{"compound": "Sc4Pt2Zn intermetallic", "space_group": "R-3m, No. 166", "system": "Mg replacing Sc (Mg_Sc) (11-fold site), 1-in-16 replacement", "method": "DFT (r2SCAN)", "mean density of states in a window of roughly ±0.4 eV centred on EF [states/eV per atom]": 0.633}
{"compound": "U2O4BrCl", "system": "two-dimensional (2D) nanosheet", "method": "DFT (PBEsol)", "mean distance to the closest neighbouring atom [Å]": 2.276, "separation of the outermost nuclei along the surface normal [Å]": 7.457, "lattice parameter a [Å]": 7.889, "b lattice parameter [Å]": 8.222, "average bond length from Br to its 3 closest atoms [Å]": 2.950, "average bond length from Cl to its 3 closest atoms [Å]": 2.804}
{"compound": "Sr8RhAu2 intermetallic", "space_group": "C2/m, No. 12", "system": "(110) slab, film 7.6 angstroms in thickness", "method": "BEEF-vdW", "mean density of states in a window of roughly ±0.2 eV centred on EF [states/eV per atom]": 0.625}
{"compound": "Ba2SiS4", "space_group": "Ama2, No. 40", "system": "Al replacing Si (Al_Si), 1-in-4 replacement", "method": "DFT (PBEsol)", "substitution energy [eV]": 0.9}
{"compound": "Ti2Si3C5", "space_group": "I-4m2", "system": "Ta substituting for Ti, 1 in 10", "method": "hybrid DFT (HSE06)", "theoretical energy gap between occupied and unoccupied states [eV]": 0.000}
{"compound": "TaW3Mo4 intermetallic", "space_group": "Pmmm, No. 47", "system": "neutral Ta vacancy (V_Ta), vs. pure elements, 32 atoms/cell", "method": "PET-OMAD-S (machine-learned potential)", "energy of formation [eV]": 4.2}
{"compound": "Ag2SiS3", "space_group": "Cmc2_1, No. 36", "method": "hybrid DFT (HSE06)", "lattice parameter a [Å]": 11.76, "b lattice parameter [Å]": 7.035, "c lattice constant [Å]": 6.288, "ρ [g cm⁻³]": 4.341, "mean distance to the closest neighbouring atom [Å]": 2.250, "minimum distance between any two atoms [Å]": 2.081, "measured": "Ag2SiS3 (monoclinic, P21/c): density = 4.3988 g/cm³ (calculated from X-ray cell)"}
{"compound": "Hf3Ni2Si4 (hafnium nickel silicide)", "space_group": "C2/m, No. 12", "method": "AM05", "mean density of states in a window of roughly ±0.4 eV centred on EF [states/eV per atom]": 0.367}